compound	symmetry	functional	ΔH$_{f}$ [eV per atom]
AlNb$_{2}$C$_{2}$	Immm, no. 71	MS1	-0.21
YAgSe$_{2}$	P-3m1, no. 164	RPA@r2SCAN	-1.40